First-principles data

r²SCAN run on MnSn₂O₅ (314̄) (space group Cc) finished: specific surface energy = 1.2 J/m²
r²SCAN run on Ti4WGe5Sb5 (space group Fmmm), (101) surface finished: specific surface energy = 0.9 J/m²
r²SCAN run on NiPd₃ (022̄1) (space group P3̄m1) finished: specific surface energy = 1.6 J/m²
r²SCAN run on Sr₁₁Pb₄Ti₁₀O₃₅ (001) (space group P1) finished: specific surface energy = 0.5 J/m²
r²SCAN run on ZrTc (210) (space group Pm3̄m) finished: specific surface energy = 2.5 J/m²
r²SCAN run on Ac₃Os₄Ge₁₃ (116) (space group I4̄m2) finished: specific surface energy = 1.0 J/m²
r2SCAN+rVV10 run on Ti16N17 (space group P-1), (301) surface finished: specific surface energy = 1.8 J/m²
r²SCAN run on Ni₃Ga₂Al₂ (107) (space group I4/mmm), no spin finished: specific surface energy = 1.3 J/m²